Computed values

crystal  space group  case  method  lowest ω$_{opt}$(Γ) (< 0 if imaginary) [cm-1]
tetragonal LaNbO$_4$  I4$_1$/a  P = 6 GPa  PBE  82.11